Calculated properties

DFT-HSE06 run on Si2Te3 (space group P-31m) finished: density of states N(E) averaged over approximately EF ± 0.2 eV = 0.318 states/eV per atom
DFT (LDA) run on Ni2AgIn2 (space group P3m1), (11-20) surface, 8.6 Å film (remark: doubtful) finished: density of states N(E) averaged over approximately EF ± 0.2 eV = 0.642 states/eV per atom
DFT-r2SCAN run on trigonal Fe-Ir compound FeIr2 (11-20) (space group #164), 4.0 Å slab finished: density of states N(E) averaged over approximately EF ± 0.2 eV = 1.022 states/eV per atom, spin polarization around the Fermi energy = -13.90 %, maximum local spin moment = 3.254 μB
SG4 run on rhombohedral In4PSb3 (space group #160) finished: density of states N(E) averaged over approximately EF ± 0.2 eV = 0.051 states/eV per atom